First-principles data

r²SCAN run on Zn2ScSr (P4/mmm) finished: shear elastic modulus = 28.0 GPa, E = 70.3 GPa, Poisson's ratio = 0.26, density = 4.74 g/cm3, K = 48.1 GPa, universal anisotropy index A^U = 1.0
r²SCAN run on Al3Ca4Ge (Pmm2) finished: shear elastic modulus = 23.7 GPa, E = 59.2 GPa, Poisson's ratio = 0.25, density = 2.37 g/cm3, K = 37.5 GPa, universal anisotropy index A^U = 1.1
r²SCAN run on Zn3La3Si (Imm2) finished: shear elastic modulus = 24.8 GPa, E = 64.5 GPa, Poisson's ratio = 0.30, density = 5.91 g/cm3, K = 53.4 GPa, universal anisotropy index A^U = 0.39
r²SCAN run on Mg4IrPtSi2 (P-6m2) finished: shear elastic modulus = 74.9 GPa, E = 184 GPa, Poisson's ratio = 0.23, density = 6.71 g/cm3, K = 107 GPa, universal anisotropy index A^U = 0.27
r²SCAN run on AuPt5P (P4/mmm) finished: shear elastic modulus = 51.4 GPa, E = 144 GPa, Poisson's ratio = 0.40, density = 18.3 g/cm3, K = 230 GPa, universal anisotropy index A^U = 2.2
r²SCAN run on A15 IrCr3 finished: shear elastic modulus = 107 GPa, E = 265 GPa, Poisson's ratio = 0.24, density = 11 g/cm3, K = 169 GPa, universal anisotropy index A^U = 0.19
r²SCAN run on Li2La2Ti3O10 (I4/mmm) finished: shear elastic modulus = 79.7 GPa, E = 199 GPa, Poisson's ratio = 0.25, density = 5.06 g/cm3, K = 117 GPa, universal anisotropy index A^U = 1.2
r²SCAN run on Al4CaS7 (Pmn21) finished: shear elastic modulus = 17.9 GPa, E = 42.2 GPa, Poisson's ratio = 0.18, density = 2.15 g/cm3, K = 21.8 GPa, universal anisotropy index A^U = 0.36